Relaxed structures from a DFT study of the reaction O-SiH3* + MeNH2 → O-SiH2(NHMe)* + H2 (co-reactant's ligand exchange; following O-H* + SiH3(NiPr2) → O-SiH3* + HNiPr2; the grafted Si is bonded to one O of the surface) on α-cristobalite SiO2(101) with 4.9 single silanols per nm²

They can include metastable forms, forms that only their symmetry keeps from distorting, and reference structures, such as a clean host or a free molecule. Many lattices were held, and may come from another functional. Learned potentials proposed many of the starting structures, and made any amorphous part.

A slab (1 C, 21 H, 1 N, 64 O and 33 Si atoms), relaxed in r2SCAN+rVV10 with the first 40 atoms held:
120
Lattice="12.8567 0 0 -2.0524 12.6918 0 0 0 27.5" pbc="T T F"
H 7.08 2.814 6
H 3.353 5.987 6
H -0.375 9.16 6
H 8.755 12.333 6
H 1.73 0.184 6.474
H 10.859 3.357 6.474
H 7.132 6.53 6.474
H 3.405 9.703 6.474
O 5.86 1.102 7.332
O 2.133 4.275 7.332
O 11.262 7.448 7.332
O 7.535 10.621 7.332
Si 6.589 2.542 7.355
Si 2.862 5.715 7.355
Si -0.866 8.888 7.355
Si 8.264 12.061 7.355
Si 2.254 0.295 7.843
O 9.267 0.518 7.773
Si 11.383 3.467 7.843
O 5.539 3.691 7.773
Si 7.656 6.64 7.843
O 1.812 6.864 7.773
Si 3.929 9.813 7.843
O 10.941 10.037 7.773
O 0 2.816 7.898
O 9.129 5.989 7.898
O 5.402 9.162 7.898
O 1.675 12.335 7.898
Si 5.232 0.017 8.345
O 2.383 1.84 8.29
Si 1.505 3.19 8.345
O 11.512 5.013 8.29
Si 10.634 6.363 8.345
O 7.785 8.186 8.29
Si 6.907 9.536 8.345
O 4.058 11.358 8.29
O 7.806 2.577 8.414
O 4.078 5.75 8.414
O 0.351 8.923 8.414
O 9.481 12.096 8.414
Si 10.775 11.237 8.848
Si 9.109 1.72 8.853
O 10.409 2.678 8.865
Si 5.378 4.892 8.856
O 6.681 5.848 8.865
Si 1.651 8.065 8.854
O 2.953 9.022 8.867
O -0.772 12.186 8.869
O 5.238 0.633 9.84
O 1.531 3.839 9.818
O 10.671 7.009 9.82
O 6.931 10.179 9.823
O 10.515 10.659 10.333
O 8.946 1.147 10.356
O 5.192 4.326 10.359
O 1.459 7.495 10.356
O 0.14 2.126 11.236
O 9.214 5.327 11.208
O 5.477 8.507 11.228
Si 4.602 0.41 11.308
Si 0.881 3.568 11.263
Si 9.996 6.745 11.255
Si 6.269 9.92 11.266
O 1.759 11.685 11.317
O -0.172 4.749 11.6
O 8.968 7.941 11.591
O 5.254 11.125 11.618
O 3.6 1.625 11.658
Si 9.434 1.364 11.888
Si 5.672 4.534 11.895
Si 1.928 7.684 11.895
Si 11.043 10.827 11.852
O -0.345 10.171 11.969
O 10.908 0.763 12.149
O 7.149 3.926 12.131
O 3.409 7.09 12.132
O 9.534 2.93 12.269
O 5.791 6.101 12.278
O 2.028 9.244 12.31
O -1.654 12.381 12.262
O 5.79 0.425 12.411
Si 12.468 1.097 12.382
O 2.045 3.629 12.378
Si 8.696 4.305 12.363
O 11.151 6.755 12.389
Si 4.953 7.477 12.374
O 7.432 9.932 12.391
Si 1.159 10.603 12.36
Si -0.391 5.879 12.741
Si 8.743 9.055 12.747
O 8.381 0.578 12.829
Si 3.351 2.763 12.797
O 0.885 6.87 12.831
O 10.022 10.044 12.837
Si 5.068 12.262 12.757
O 4.636 3.753 12.857
O -0.123 1.775 13.84
O 8.925 5.017 13.816
O 5.164 8.188 13.829
O 1.209 11.25 13.829
H 0.805 1.782 14.132
O 2.965 2.114 14.22
H 9.833 4.971 14.153
O -0.749 5.164 14.162
H 6.07 8.163 14.171
O 8.396 8.318 14.158
O 4.839 11.579 14.217
H -0.361 4.297 14.329
H 8.709 7.411 14.266
H 4.914 10.619 14.275
H 3.552 1.418 14.657
H 5.337 0.191 15.196
Si 1.467 11.478 15.413
N 4.399 0.275 15.582
H 2.187 10.3 15.954
H 0.184 11.68 16.121
H 4.874 1.92 16.815
C 4.432 0.925 16.903
H 3.411 1.047 17.271
H 5.001 0.358 17.648

A slab (1 C, 21 H, 1 N, 64 O and 33 Si atoms), relaxed in r2SCAN+rVV10 with the first 40 atoms held:
120
Lattice="12.8567 0 0 -2.0524 12.6918 0 0 0 27.5" pbc="T T F"
H 7.08 2.814 6
H 3.353 5.987 6
H -0.375 9.16 6
H 8.755 12.333 6
H 1.73 0.184 6.474
H 10.859 3.357 6.474
H 7.132 6.53 6.474
H 3.405 9.703 6.474
O 5.86 1.102 7.332
O 2.133 4.275 7.332
O 11.262 7.448 7.332
O 7.535 10.621 7.332
Si 6.589 2.542 7.355
Si 2.862 5.715 7.355
Si -0.866 8.888 7.355
Si 8.264 12.061 7.355
Si 2.254 0.295 7.843
O 9.267 0.518 7.773
Si 11.383 3.467 7.843
O 5.539 3.691 7.773
Si 7.656 6.64 7.843
O 1.812 6.864 7.773
Si 3.929 9.813 7.843
O 10.941 10.037 7.773
O 0 2.816 7.898
O 9.129 5.989 7.898
O 5.402 9.162 7.898
O 1.675 12.335 7.898
Si 5.232 0.017 8.345
O 2.383 1.84 8.29
Si 1.505 3.19 8.345
O 11.512 5.013 8.29
Si 10.634 6.363 8.345
O 7.785 8.186 8.29
Si 6.907 9.536 8.345
O 4.058 11.358 8.29
O 7.806 2.577 8.414
O 4.078 5.75 8.414
O 0.351 8.923 8.414
O 9.481 12.096 8.414
Si 9.109 1.721 8.85
O 10.409 2.678 8.863
Si 5.379 4.892 8.85
O 6.679 5.85 8.865
Si 1.649 8.065 8.851
O 2.953 9.02 8.869
Si 10.776 11.238 8.85
O -0.772 12.187 8.868
O 5.253 0.62 9.845
O 1.543 3.833 9.823
O 10.681 7.017 9.816
O 6.898 10.171 9.831
O 8.941 1.151 10.349
O 5.196 4.299 10.342
O 1.442 7.481 10.345
O 10.531 10.666 10.341
O 0.158 2.105 11.225
O 9.214 5.339 11.189
Si 10.004 6.751 11.25
Si 4.63 0.389 11.315
Si 0.891 3.549 11.264
O 5.462 8.543 11.301
Si 6.264 9.956 11.3
O 1.77 11.671 11.323
O 3.613 1.606 11.643
O -0.162 4.724 11.609
O 8.983 7.948 11.594
O 5.277 11.172 11.677
Si 9.443 1.38 11.873
Si 5.7 4.522 11.866
Si 1.929 7.646 11.877
Si 11.057 10.825 11.862
O -0.328 10.17 11.981
O 10.911 0.75 12.107
O 7.172 3.908 12.104
O 3.406 7.034 12.088
O 9.584 2.951 12.233
O 5.815 6.093 12.215
Si 8.715 4.305 12.34
O 2.041 9.205 12.305
O -1.641 12.378 12.283
O 5.78 0.412 12.445
Si 12.462 1.085 12.367
O 2.052 3.596 12.391
O 11.162 6.741 12.381
Si 4.941 7.441 12.369
O 7.458 9.943 12.391
Si 1.184 10.578 12.357
Si -0.389 5.859 12.744
O 8.388 0.648 12.834
Si 3.385 2.757 12.76
O 4.657 3.752 12.835
O 0.893 6.845 12.831
Si 8.756 9.057 12.754
O 10.043 10.038 12.846
Si 5.094 12.303 12.842
O -0.167 1.789 13.824
O 8.927 5.019 13.795
O 5.059 8.028 13.885
O 1.303 11.183 13.856
H 0.735 1.74 14.171
O 3.032 2.099 14.209
H 9.826 4.967 14.151
O -0.743 5.146 14.167
H 8.684 7.393 14.249
H 5.949 8.245 14.196
O 8.415 8.317 14.163
H -0.409 4.25 14.301
O 5.018 11.705 14.322
H 3.641 1.441 14.559
H 4.283 11.101 14.618
H 3.454 9.175 14.753
Si 1.589 10.513 15.328
N 3.216 9.944 15.376
H 0.567 9.462 15.558
H 1.489 11.579 16.349
H 4.981 9.721 16.504
C 3.902 9.777 16.666
H 3.582 8.879 17.207
H 3.708 10.647 17.297

A slab (1 C, 21 H, 1 N, 64 O and 33 Si atoms), relaxed in r2SCAN+rVV10 with the first 40 atoms held:
120
Lattice="12.8567 0 0 -2.0524 12.6918 0 0 0 27.5" pbc="T T F"
H 7.08 2.814 6
H 3.353 5.987 6
H -0.375 9.16 6
H 8.755 12.333 6
H 1.73 0.184 6.474
H 10.859 3.357 6.474
H 7.132 6.53 6.474
H 3.405 9.703 6.474
O 5.86 1.102 7.332
O 2.133 4.275 7.332
O 11.262 7.448 7.332
O 7.535 10.621 7.332
Si 6.589 2.542 7.355
Si 2.862 5.715 7.355
Si -0.866 8.888 7.355
Si 8.264 12.061 7.355
Si 2.254 0.295 7.843
O 9.267 0.518 7.773
Si 11.383 3.467 7.843
O 5.539 3.691 7.773
Si 7.656 6.64 7.843
O 1.812 6.864 7.773
Si 3.929 9.813 7.843
O 10.941 10.037 7.773
O 0 2.816 7.898
O 9.129 5.989 7.898
O 5.402 9.162 7.898
O 1.675 12.335 7.898
Si 5.232 0.017 8.345
O 2.383 1.84 8.29
Si 1.505 3.19 8.345
O 11.512 5.013 8.29
Si 10.634 6.363 8.345
O 7.785 8.186 8.29
Si 6.907 9.536 8.345
O 4.058 11.358 8.29
O 7.806 2.577 8.414
O 4.078 5.75 8.414
O 0.351 8.923 8.414
O 9.481 12.096 8.414
Si 9.109 1.72 8.853
O 10.409 2.678 8.864
Si 5.377 4.892 8.857
O 6.681 5.847 8.865
Si 1.65 8.066 8.854
O 2.954 9.02 8.867
Si 10.776 11.238 8.851
O -0.772 12.188 8.868
O 5.233 0.631 9.844
O 1.526 3.85 9.81
O 10.668 7.007 9.822
O 6.944 10.173 9.822
O 10.536 10.666 10.343
O 8.94 1.152 10.356
O 5.183 4.33 10.363
O 1.452 7.499 10.356
O 0.129 2.134 11.222
Si 0.868 3.578 11.25
O 9.197 5.335 11.212
O 5.466 8.505 11.217
Si 4.598 0.395 11.312
Si 9.986 6.75 11.254
Si 6.261 9.919 11.254
O 1.739 11.679 11.297
O -0.186 4.756 11.586
O 8.963 7.953 11.585
O 5.248 11.133 11.571
O 3.596 1.61 11.676
Si 9.413 1.37 11.892
Si 5.655 4.537 11.902
Si 1.914 7.687 11.898
Si 11.035 10.845 11.871
O -0.355 10.196 12.038
O 7.133 3.934 12.141
O 3.396 7.095 12.133
O 10.891 0.779 12.156
O 9.512 2.936 12.276
O 5.771 6.104 12.288
O 2.014 9.246 12.318
O -1.673 12.402 12.277
O 5.774 0.386 12.426
Si 12.45 1.119 12.379
O 2.041 3.642 12.352
Si 8.679 4.314 12.368
O 11.138 6.757 12.391
Si 4.939 7.484 12.369
O 7.411 9.929 12.391
Si 1.165 10.618 12.377
Si -0.404 5.878 12.737
Si 8.728 9.061 12.745
O 8.359 0.578 12.825
Si 3.332 2.764 12.789
O 0.871 6.871 12.83
O 9.998 10.062 12.839
Si 5.067 12.233 12.75
O 4.62 3.747 12.863
O -0.138 1.825 13.826
O 8.91 5.03 13.819
O 5.147 8.211 13.818
O 1.296 11.298 13.829
H 0.797 1.864 14.095
O 2.878 2.15 14.211
H 9.819 4.986 14.154
O -0.754 5.145 14.151
H 8.686 7.402 14.249
H 6.054 8.2 14.16
O 8.385 8.315 14.152
H 4.88 10.521 14.179
O 4.915 11.487 14.182
H -0.418 4.247 14.273
H 3.324 1.406 14.703
Si 1.484 11.346 15.447
H 5.926 0.264 15.607
H 2.6 10.451 15.818
N 3.852 0.28 15.951
H 5.268 1.855 16.021
H 0.206 10.954 16.082
C 5.207 0.785 16.237
H 3.182 0.624 16.63
H 5.493 0.623 17.281

A slab (1 C, 21 H, 1 N, 64 O and 33 Si atoms), relaxed in r2SCAN+rVV10 with the first 40 atoms held:
120
Lattice="12.8567 0 0 -2.0524 12.6918 0 0 0 27.5" pbc="T T F"
H 7.08 2.814 6
H 3.353 5.987 6
H -0.375 9.16 6
H 8.755 12.333 6
H 1.73 0.184 6.474
H 10.859 3.357 6.474
H 7.132 6.53 6.474
H 3.405 9.703 6.474
O 5.86 1.102 7.332
O 2.133 4.275 7.332
O 11.262 7.448 7.332
O 7.535 10.621 7.332
Si 6.589 2.542 7.355
Si 2.862 5.715 7.355
Si -0.866 8.888 7.355
Si 8.264 12.061 7.355
Si 2.254 0.294 7.843
O 9.266 0.518 7.774
Si 11.383 3.467 7.843
O 5.539 3.691 7.774
Si 7.656 6.64 7.843
O 1.812 6.864 7.774
Si 3.929 9.813 7.843
O 10.942 10.037 7.774
O 0 2.816 7.898
O 9.129 5.989 7.898
O 5.402 9.162 7.898
O 1.675 12.335 7.898
Si 5.232 0.017 8.345
O 2.383 1.84 8.29
Si 1.505 3.19 8.345
O 11.512 5.013 8.29
Si 10.634 6.363 8.345
O 7.785 8.186 8.29
Si 6.907 9.536 8.345
O 4.058 11.358 8.29
O 7.806 2.577 8.414
O 4.078 5.75 8.414
O 0.351 8.923 8.414
O 9.48 12.096 8.414
Si 10.774 11.238 8.848
Si 9.109 1.72 8.853
O 10.408 2.678 8.866
Si 5.378 4.892 8.856
O 6.681 5.848 8.865
Si 1.651 8.066 8.855
O 2.954 9.021 8.867
O -0.773 12.186 8.869
O 5.239 0.636 9.84
O 1.531 3.838 9.819
O 10.668 7.008 9.822
O 6.932 10.18 9.823
O 10.515 10.656 10.332
O 8.946 1.143 10.354
O 5.191 4.326 10.359
O 1.46 7.497 10.357
O 0.132 2.13 11.238
O 9.213 5.328 11.217
O 5.483 8.503 11.229
Si 4.6 0.409 11.305
Si 0.879 3.57 11.264
Si 9.995 6.746 11.258
Si 6.27 9.92 11.265
O 1.758 11.683 11.306
O -0.169 4.756 11.6
O 8.968 7.944 11.596
O 5.25 11.122 11.615
O 3.596 1.621 11.659
Si 11.045 10.828 11.849
Si 9.433 1.359 11.886
Si 5.672 4.531 11.896
Si 1.931 7.688 11.897
O -0.344 10.17 11.967
O 10.906 0.757 12.149
O 7.148 3.923 12.131
O 3.411 7.092 12.131
O 9.533 2.926 12.264
O 5.79 6.098 12.28
O 2.031 9.247 12.312
O -1.65 12.383 12.252
O 5.785 0.421 12.411
Si 12.466 1.095 12.381
O 2.042 3.625 12.381
Si 8.695 4.3 12.366
O 11.151 6.758 12.391
Si 4.955 7.476 12.374
O 7.432 9.937 12.391
Si 1.16 10.605 12.356
Si -0.389 5.885 12.743
Si 8.744 9.062 12.748
O 8.377 0.575 12.826
Si 3.35 2.759 12.797
O 0.888 6.875 12.833
O 10.024 10.049 12.836
Si 5.065 12.258 12.755
O 4.635 3.748 12.856
O -0.126 1.764 13.842
O 8.924 5 13.823
O 5.166 8.187 13.83
O 1.207 11.263 13.82
H 0.802 1.773 14.133
O 2.964 2.112 14.222
H 9.832 4.953 14.16
O -0.746 5.172 14.166
H 6.073 8.164 14.171
O 8.392 8.334 14.163
O 4.834 11.575 14.214
H -0.338 4.318 14.348
H 8.728 7.438 14.292
H 4.917 10.615 14.275
H 3.545 1.414 14.66
H 5.342 0.222 15.197
Si 1.524 11.444 15.402
N 4.405 0.265 15.592
H 2.307 10.273 15.867
H 0.265 11.571 16.167
H 4.78 1.928 16.836
C 4.426 0.899 16.922
H 3.411 0.93 17.322
H 5.063 0.371 17.64

A slab (1 C, 21 H, 1 N, 64 O and 33 Si atoms), relaxed in r2SCAN+rVV10 with the first 40 atoms held:
120
Lattice="12.8567 0 0 -2.0524 12.6918 0 0 0 27.5" pbc="T T F"
H 7.08 2.814 6
H 3.353 5.987 6
H -0.375 9.16 6
H 8.755 12.333 6
H 1.73 0.184 6.474
H 10.859 3.357 6.474
H 7.132 6.53 6.474
H 3.405 9.703 6.474
O 5.86 1.102 7.332
O 2.133 4.275 7.332
O 11.262 7.448 7.332
O 7.535 10.621 7.332
Si 6.589 2.542 7.355
Si 2.862 5.715 7.355
Si -0.866 8.888 7.355
Si 8.264 12.061 7.355
Si 2.254 0.294 7.843
O 9.266 0.518 7.774
Si 11.383 3.467 7.843
O 5.539 3.691 7.774
Si 7.656 6.64 7.843
O 1.812 6.864 7.774
Si 3.929 9.813 7.843
O 10.942 10.037 7.774
O 0 2.816 7.898
O 9.129 5.989 7.898
O 5.402 9.162 7.898
O 1.675 12.335 7.898
Si 5.232 0.017 8.345
O 2.383 1.84 8.29
Si 1.505 3.19 8.345
O 11.512 5.013 8.29
Si 10.634 6.363 8.345
O 7.785 8.186 8.29
Si 6.907 9.536 8.345
O 4.058 11.358 8.29
O 7.806 2.577 8.414
O 4.078 5.75 8.414
O 0.351 8.923 8.414
O 9.48 12.096 8.414
Si 10.776 11.238 8.845
Si 9.104 1.717 8.851
O 10.41 2.671 8.867
Si 5.379 4.894 8.854
O 6.682 5.848 8.866
Si 1.65 8.066 8.852
O 2.954 9.02 8.867
O -0.774 12.191 8.869
O 5.254 0.642 9.835
O 1.542 3.813 9.834
O 10.654 7.003 9.827
O 6.957 10.174 9.821
O 8.907 1.125 10.34
O 10.537 10.656 10.33
O 5.189 4.334 10.358
O 1.447 7.498 10.352
Si 4.643 0.392 11.306
O 0.149 2.141 11.307
Si 0.918 3.567 11.295
O 9.304 5.305 11.29
Si 10.036 6.748 11.295
O 5.522 8.507 11.251
Si 6.321 9.918 11.276
O 1.808 11.665 11.294
O -0.108 4.76 11.642
O 5.305 11.122 11.614
O 3.622 1.594 11.666
O 8.999 7.927 11.665
Si 11.096 10.815 11.836
Si 9.429 1.308 11.86
Si 5.727 4.525 11.877
Si 1.981 7.671 11.871
O -0.289 10.164 11.933
O 10.905 0.659 12.037
O 7.196 3.886 12.049
O 3.457 7.045 12.028
O 9.576 2.867 12.249
Si 12.437 1.047 12.346
O 5.834 6.082 12.297
O 2.096 9.229 12.301
Si 1.215 10.582 12.338
O -1.615 12.374 12.256
O 5.821 0.406 12.413
O 2.091 3.587 12.408
Si 8.734 4.244 12.38
O 11.232 6.789 12.384
Si 4.987 7.453 12.364
O 7.488 9.924 12.391
O 8.413 0.534 12.846
Si 3.429 2.753 12.784
O 4.708 3.728 12.85
Si -0.328 5.909 12.766
O 0.965 6.877 12.848
Si 8.805 9.074 12.802
O 10.095 10.052 12.843
Si 5.087 12.22 12.787
O -0.207 1.722 13.831
O 1.253 11.239 13.806
O 8.841 4.85 13.878
O 5.209 8.074 13.851
H 5 9.005 14.007
H 9.714 5.102 14.202
O -0.677 5.221 14.2
O 4.86 11.445 14.184
O 3.237 2.103 14.269
O 8.645 8.457 14.286
H -0.264 4.37 14.383
H 2.331 1.838 14.463
H 7.811 8.012 14.475
H 12.237 1.257 14.565
H 4.104 11.793 14.747
H 4.73 0.682 15.234
Si 1.426 11.439 15.405
N 2.802 12.459 15.665
H 0.159 12.03 15.909
H 1.709 10.165 16.101
H 6.396 0.33 16.993
C 3.343 12.586 17.028
H 3.43 11.594 17.476
H 4.771 0.512 17.682
